Calculated properties

Formula & Space group & System & measured & Theory & Remark & Result \\
\hline
rutile TaO$_2$ & - & - & - & r2SCAN meta-GGA & - & density of states within about 0.2 eV of the Fermi energy 0.391 states/eV per atom \\
CuTiAs & P6$_3$/mmc, #194 & - & - & DFT (PBE) & - & ΔH$_f$ -0.35 eV per atom \\
Lu9W4Mn & P63/mmc & - & - & DFT (PBE) & - & ΔH$_f$ 0.20 eV per atom \\
Cu4CdZnSn2S8 & P-42m & - & - & r²SCANh & - & calculated minimum vertical band gap 0.985 eV \\
MgZnO2 & R-3m & +1% uniaxial strain along [0001] & - & r2SCAN meta-GGA & without LO-TO splitting & highest-frequency Γ mode without LO–TO splitting 632 cm⁻¹ \\
HfZrO4 & P4/nbm & - & - & SCAN & doubtful: it includes the strain energy of another functional's geometry & ΔH$_f$ -3.83 eV per atom \\
Ga$_2$InP$_3$ & P3m1, #156 & - & - & GW (G0W0@PBE) & - & calculated electronic band gap 1.75 eV \\
Co$_9$MoTa$_2$ & R3m, #160 & +0.8% biaxial strain in the (0001) plane & - & DFT (PBEsol) & - & a 5.107 angstrom; unit-cell edge length c 18.31 angstrom; crystallographic density D$_x$ 11.90 g/cm3; avg. NN distance r$_{NN}$ 2.457 angstrom; shortest bond length from Co to its first coordination sphere 2.399 angstrom; maximum first-shell bond length around cobalt 2.708 angstrom \\
tetragonal perovskite VPbO$_3$ & - & +1.6% biaxial strain in the (110) plane, other dimensions held & - & DFT (PBEsol) & - & total magnetic moment per atom 0.20 Bohr magnetons per atom \\
Cr$_2$PAs & P-6m2, #187 & at 4.5 GPa & - & DFT (PBE) & - & mean atomic volume 14.3 Å³/atom \\
HfPd5 & F-43m & - & - & DFT (PBEsol) & - & mean atomic volume 15.7 Å³/atom \\
LaBiAl2O6 & P-3m1 & - & - & DFT (PBEsol) & - & calculated electronic band gap 2.12 eV \\
TaNiSi & F-43m & - & - & SevenNet-0 (machine-learned potential) & - & ΔH$_f$ -0.42 eV per atom \\
PbGeSiO$_6$ & P2, #3 & on the lattice of SnGeSiO6 & - & r2SCAN meta-GGA & - & calculated minimum vertical band gap 2.031 eV \\
cubic SrTiO3 & Pm-3m & - & band gap 3.25 eV (perovskite, indirect) & HSE06 hybrid DFT & - & calculated electronic band gap 3.12 eV \\
V$_2$TiHfO$_8$ & C222, #21 & - & - & DFT (PBE) & - & density of states within about 0.4 eV of the Fermi energy 0.420 states/eV per atom; degree of spin polarisation around E$_F$ 94.43 %; max. atomic spin moment m$_s$ 0.987 Bohr magnetons \\